Within transition-state theory on optB88-vdW//r2SCAN+rVV10, the reaction O-H* + MoCp2H2 → O-MoH2(C5H5)* + CpH (MoCp2H2 = bis(cyclopentadienyl)dihydridomolybdenum) on amorphous SiO2 with a methylated surface, used as a model of SiOCH, having 2.8 Si-CH3 and 1.4 OH per square nanometer (1.45 nm² cell, gas at 10 Pa) (remark: r2SCAN+rVV10 missed its lab check on sticking probabilities; one patch of a glass that a learned potential made; the slab may have a lower form) is found to have an activation energy of the reaction from the adsorbed state, from the local Arrhenius slope at 250 °C of 1.61 eV, a base-10 logarithm of the unimolecular rate constant from the adsorbed state in s⁻¹ at 250 °C of -4.0, a log10 of the rate constant of the reverse reaction in s⁻¹ at 250 °C of 3.0 and a log10 of the reaction probability per surface collision at 250 °C of -12.3. The reaction O-H* + HfCl4 → O-HfCl3* + HCl at a full inhibitor layer of bis(dimethylamino)dimethylsilane (bound by SiMe2(NMe2)2 + H* → SiC4H12N* + C2H7N; 1.7 per nm²) on OH-terminated amorphous HfO2 (6.7 OH nm⁻²) (1.19 nm² cell, gas at 10 Pa) was studied in transition-state theory on HSE06-D3(BJ)//r2SCAN+rVV10 (remark: not checked against measurements; one patch of a glass that a learned potential made; with estimated vibrations), where its activation energy of the reaction from the adsorbed state, from the local Arrhenius slope at 250 °C equals 1.56 eV, its base-10 logarithm of the unimolecular rate constant from the adsorbed state in s⁻¹ at 250 °C equals -1.9 and its log10 of the reaction probability per surface collision at 250 °C equals 0.0. Within transition-state theory on rev-vdW-DF2//r2SCAN+rVV10, the reaction Ru(dmpd)2 → C14H21Ru* + H* (by C-H scission; Ru(dmpd)2 = bis(2,4-dimethylpentadienyl)ruthenium) at a full inhibitor layer of (dimethylamino)trimethylsilane (bound by SiMe3(NMe2) → SiC5H14N* + ½ H2; 1.9 per nm²), less one molecule per cell, on bare Ru(0001) (1.57 nm² cell, gas at 10 Pa) (remark: not checked against measurements; the inhibitors move aside, over an unknown barrier; with estimated vibrations) is found to have an activation energy of the reaction from the adsorbed state, from the local Arrhenius slope at 250 °C of 0.05 eV, a base-10 logarithm of the unimolecular rate constant from the adsorbed state in s⁻¹ at 250 °C of 12.6, a log10 of the rate constant of the reverse reaction in s⁻¹ at 250 °C of 6.9 and a log10 of the reaction probability per surface collision at 250 °C of 0.0. Within transition-state theory on optB88-vdW//r2SCAN+rVV10, the reaction [C2H3O2]* + Mo(C6H6)2 → [C2H3O2]Mo(C6H6)* + C6H6 at a full inhibitor layer of acetic acid (bound by AcOH + NH2* → C2H3O2* + NH3; 4.3 per nm²), less one molecule per cell, on a-Si3N4 with 4.3 NH2/nm² and 4.3 NH/nm² (1.16 nm² cell, gas at 10 Pa) (remark: not checked against measurements; from a constrained structure, not a true saddle; its edge-sharing tetrahedra may be unusually reactive; one patch of a glass that a learned potential made; the slab has a lower form; the true top may be higher; with estimated vibrations) is found to have an activation energy of the reaction from the adsorbed state, from the local Arrhenius slope at 250 °C of 0.71 eV and a base-10 logarithm of the unimolecular rate constant from the adsorbed state in s⁻¹ at 250 °C of 5.4. Within transition-state theory on r2SCAN+rVV10, the reaction MoCl5 → MoCl4* + Cl* at a full inhibitor layer of trimethylamine (bound by NMe3 → C3H8N* + ½ H2; 3.4 per nm²) on W(110) (clean surface) (1.48 nm² cell, gas at 10 Pa) (remark: not checked against measurements; with estimated vibrations) is found to have an activation energy of the reaction from the adsorbed state, from the local Arrhenius slope at 400 °C of 0.33 eV, a log10 of the forward prefactor in s⁻¹ at 400 °C, with the adsorbed state as the initial state of 13.2, a base-10 logarithm of the unimolecular rate constant from the adsorbed state in s⁻¹ at 400 °C of 10.7, a log10 of the rate constant of the reverse reaction in s⁻¹ at 400 °C of 11.7 and a log10 of the site-normalized forward reaction rate in s⁻¹ at 400 °C, treating the reaction as irreversible of 4.1.